DFT results

r2SCAN meta-GGA predicts that the (001) monoclinic RbSO2F surface (P21/m) (2 O termination above Rb) has an outer atoms move out from slab middle (O) of 0.01 Å.
DD-RSH-CAM gives sulfur on the indium site in InPS$_4$ (I$\bar{4}$, #82) a transition level above valence band (+3/+2) of 0.43 eV, a transition level below conduction band (+3/+2) of 3.75 eV, a transition level above valence band (+2/+1) of 0.70 eV, a transition level below conduction band (+2/+1) of 3.48 eV, a transition level above valence band (+1/0) of 1.28 eV and a transition level below conduction band (+1/0) of 2.90 eV.
HSE06 hybrid DFT gives the (101) surface of TiO$_5$S (Pnma, #62) (O termination above 2 O and S, from the bulk band edges) an electron affinity of 6.16 eV.
r2SCAN meta-GGA predicts that the (001) surface of Mo$_2$WNbB$_4$ (Amm2, #38) (2 B termination above 2 Mo and, on the other side, 2 B termination above NbW) has a mean surface energy of 2.83 J/m² and a mean tensile surface stress averaged over directions of 3.6 N/m.